First-principles data

When MoO2Cl2 adsorbed on a full inhibitor layer of butanethiol (bound by BuSH → C4H9* + S* + ½ H2; 2.7 per nm²), less one molecule per cell, on bare W(110) surface (cell footprint 1.48 nm²) is calculated with transition-state theory on rev-vdW-DF2//r²SCAN+rVV10 (remark: not checked against measurements; with estimated vibrations), the Arrhenius activation energy for molecular desorption (400 °C) is 3.45 eV, the common logarithm of k<sub>des</sub> in s⁻¹ for the molecularly adsorbed species leaving intact at 250 °C is -15.3, the common logarithm of k<sub>des</sub> in s⁻¹ for the molecularly adsorbed species leaving intact at 400 °C is -7.8 and the common logarithm of k<sub>des</sub> in s⁻¹ for the molecularly adsorbed species leaving intact at 550 °C is -3.2. We ran transition-state theory on optB88-vdW//r²SCAN+rVV10 on HfI4 adsorbed on a full inhibitor layer of butylphosphonic acid (bound by BuPO3H2 + OH* → PC4H10O3* + H2O; 3.4 per nm²) on non-crystalline SiO<sub>2</sub> with 4.1 surface OH groups per square nanometer (cell footprint 1.45 nm²) (remark: not checked against measurements; one patch of a glass that a learned potential made; the slab has a lower form; with estimated vibrations) and found that its Arrhenius activation energy for molecular desorption (250 °C) is 1.69 eV, its common logarithm of k<sub>des</sub> in s⁻¹ for the molecularly adsorbed species leaving intact at 150 °C is -2.2, its common logarithm of k<sub>des</sub> in s⁻¹ for the molecularly adsorbed species leaving intact at 250 °C is 1.7 and its common logarithm of k<sub>des</sub> in s⁻¹ for the molecularly adsorbed species leaving intact at 350 °C is 4.3. When BCl3 adsorbed on clean Ge(100)-p(2×2) with buckled dimers (cell footprint 1.28 nm²) is calculated with transition-state theory on r²SCAN+rVV10 (remark: the adsorbed molecule has a nearly broken bond), the Arrhenius activation energy for molecular desorption (250 °C) is 0.90 eV, the log10 of the desorption prefactor of the molecularly adsorbed species in s⁻¹ at 250 °C is 15.8, the common logarithm of k<sub>des</sub> in s⁻¹ for the molecularly adsorbed species leaving intact at 150 °C is 5.1, the common logarithm of k<sub>des</sub> in s⁻¹ for the molecularly adsorbed species leaving intact at 250 °C is 7.2, the common logarithm of k<sub>des</sub> in s⁻¹ for the molecularly adsorbed species leaving intact at 350 °C is 8.6 and the common logarithm of k<sub>des</sub> in s⁻¹ for the molecularly adsorbed species leaving intact at 450 °C is 9.5. When acetic acid adsorbed on bare Co(0001) surface (cell footprint 0.84 nm²) is calculated with transition-state theory on optB88-vdW//r²SCAN+rVV10 (remark: not checked against measurements), the Arrhenius activation energy for molecular desorption (250 °C) is 0.69 eV, the common logarithm of k<sub>des</sub> in s⁻¹ for the molecularly adsorbed species leaving intact at 150 °C is 8.2, the common logarithm of k<sub>des</sub> in s⁻¹ for the molecularly adsorbed species leaving intact at 250 °C is 9.8, the common logarithm of k<sub>des</sub> in s⁻¹ for the molecularly adsorbed species leaving intact at 350 °C is 10.9 and the common logarithm of k<sub>des</sub> in s⁻¹ for the molecularly adsorbed species leaving intact at 450 °C is 11.6. When (2,4-dimethylpentadienyl)(ethylcyclopentadienyl)ruthenium adsorbed on a full inhibitor layer of aniline (bound by aniline → C6H6N* + ½ H2; 1.9 per nm²), less one molecule per cell, on bare Ru(0001) surface (cell footprint 1.57 nm²) is calculated with transition-state theory on rev-vdW-DF2//r²SCAN+rVV10 (remark: not checked against measurements; with estimated vibrations), the Arrhenius activation energy for molecular desorption (250 °C) is 1.19 eV, the common logarithm of k<sub>des</sub> in s⁻¹ for the molecularly adsorbed species leaving intact at 150 °C is 3.8, the common logarithm of k<sub>des</sub> in s⁻¹ for the molecularly adsorbed species leaving intact at 250 °C is 6.5 and the common logarithm of k<sub>des</sub> in s⁻¹ for the molecularly adsorbed species leaving intact at 350 °C is 8.3. When benzotriazole adsorbed on amorphous Al2O3 with 7.2 OH per nm² (1.11 nm² cell) is calculated with transition-state theory on optB88-vdW//r²SCAN+rVV10 (remark: not checked against measurements; includes a surface proton's move; one patch of a glass that a learned potential made; the slab has a lower form), the Arrhenius activation energy for molecular desorption (250 °C) is 1.42 eV, the common logarithm of k<sub>des</sub> in s⁻¹ for the molecularly adsorbed species leaving intact at 150 °C is 1.4, the common logarithm of k<sub>des</sub> in s⁻¹ for the molecularly adsorbed species leaving intact at 250 °C is 4.7, the common logarithm of k<sub>des</sub> in s⁻¹ for the molecularly adsorbed species leaving intact at 350 °C is 6.9 and the common logarithm of k<sub>des</sub> in s⁻¹ for the molecularly adsorbed species leaving intact at 450 °C is 8.4. We ran transition-state theory on rev-vdW-DF2//r²SCAN+rVV10 on RuO4 adsorbed on a full inhibitor layer of methanesulfonic acid (bound by MeSO3H + NH2* → CH3SO3* + NH3; 3.4 per nm²), less one molecule per cell, on a-Si<sub>3</sub>N<sub>4</sub> with 4.3 NH<sub>2</sub>/nm² and 4.3 NH/nm² (cell footprint 1.16 nm²) (remark: not checked against measurements; one patch of a glass that a learned potential made; the slab has a lower form; with estimated vibrations) and found that its Arrhenius activation energy for molecular desorption (250 °C) is 0.46 eV, its common logarithm of k<sub>des</sub> in s⁻¹ for the molecularly adsorbed species leaving intact at 150 °C is 9.9, its common logarithm of k<sub>des</sub> in s⁻¹ for the molecularly adsorbed species leaving intact at 250 °C is 10.9 and its common logarithm of k<sub>des</sub> in s⁻¹ for the molecularly adsorbed species leaving intact at 350 °C is 11.6. When H2 adsorbed on a full inhibitor layer of butanethiol (bound by BuSH + OH* → C4H9S* + H2O; 2.7 per nm²) on non-crystalline TiO<sub>2</sub> with 4.1 surface OH groups per square nanometer (cell footprint 1.46 nm²) is calculated with transition-state theory on optB88-vdW//r²SCAN+rVV10 (remark: r2SCAN+rVV10 missed its lab check on layers' densities and losses; one patch of a glass that a learned potential made), the Arrhenius activation energy for molecular desorption (250 °C) is 0.06 eV, the common logarithm of k<sub>des</sub> in s⁻¹ for the molecularly adsorbed species leaving intact at 150 °C is 12.1, the common logarithm of k<sub>des</sub> in s⁻¹ for the molecularly adsorbed species leaving intact at 250 °C is 12.3, the common logarithm of k<sub>des</sub> in s⁻¹ for the molecularly adsorbed species leaving intact at 350 °C is 12.3 and the common logarithm of k<sub>des</sub> in s⁻¹ for the molecularly adsorbed species leaving intact at 450 °C is 12.4. When HfCl4 adsorbed on a full inhibitor layer of aniline (bound by aniline + OH* → C6H6N* + H2O; 2.7 per nm²), less one molecule per cell, on native oxide of molybdenum, modeled as amorphous MoO<sub>3</sub> with 4.1 OH per nm² (cell footprint 1.46 nm²) is calculated with transition-state theory on optB88-vdW//r²SCAN+rVV10 (remark: not checked against measurements; one patch of a glass that a learned potential made; with estimated vibrations), the Arrhenius activation energy for molecular desorption (250 °C) is 1.40 eV, the common logarithm of k<sub>des</sub> in s⁻¹ for the molecularly adsorbed species leaving intact at 150 °C is 1.1, the common logarithm of k<sub>des</sub> in s⁻¹ for the molecularly adsorbed species leaving intact at 250 °C is 4.3 and the common logarithm of k<sub>des</sub> in s⁻¹ for the molecularly adsorbed species leaving intact at 350 °C is 6.5. We ran transition-state theory on rev-vdW-DF2//r²SCAN+rVV10 on methoxytrimethylsilane adsorbed on TiN(100) (clean surface) (cell footprint 1.16 nm²) (remark: not checked against measurements) and found that its Arrhenius activation energy for molecular desorption (250 °C) is 0.73 eV, its common logarithm of k<sub>des</sub> in s⁻¹ for the molecularly adsorbed species leaving intact at 150 °C is 9.8, its common logarithm of k<sub>des</sub> in s⁻¹ for the molecularly adsorbed species leaving intact at 250 °C is 11.5 and its common logarithm of k<sub>des</sub> in s⁻¹ for the molecularly adsorbed species leaving intact at 350 °C is 12.6. When RuO4 adsorbed on a full inhibitor layer of pyrrole (bound by pyrrole → C4H4N* + ½ H2; 4.0 per nm²) on bare Cu(111) surface (cell footprint 1.48 nm²) is calculated with transition-state theory on r²SCAN+rVV10 (remark: not checked against measurements; with estimated vibrations), the Arrhenius activation energy for molecular desorption (250 °C) is 3.29 eV, the log10 of the desorption prefactor of the molecularly adsorbed species in s⁻¹ at 250 °C is 17.0, the common logarithm of k<sub>des</sub> in s⁻¹ for the molecularly adsorbed species leaving intact at 150 °C is -22.2, the common logarithm of k<sub>des</sub> in s⁻¹ for the molecularly adsorbed species leaving intact at 250 °C is -14.7 and the common logarithm of k<sub>des</sub> in s⁻¹ for the molecularly adsorbed species leaving intact at 350 °C is -9.6. When tetrakis(dimethylamido)hafnium adsorbed on a full inhibitor layer of aniline (bound by aniline + OH* → C6H6N* + H2O; 2.3 per nm²), less one molecule per cell, on hydroxylated (-111) surface of monoclinic ZrO<sub>2</sub>, with 4.5 bridging OH groups per nm² (cell footprint 1.33 nm²) is calculated with transition-state theory on rev-vdW-DF2//r²SCAN+rVV10 (remark: not checked against measurements; with estimated vibrations), the Arrhenius activation energy for molecular desorption (250 °C) is 0.79 eV, the common logarithm of k<sub>des</sub> in s⁻¹ for the molecularly adsorbed species leaving intact at 150 °C is 9.6, the common logarithm of k<sub>des</sub> in s⁻¹ for the molecularly adsorbed species leaving intact at 250 °C is 11.4 and the common logarithm of k<sub>des</sub> in s⁻¹ for the molecularly adsorbed species leaving intact at 350 °C is 12.7.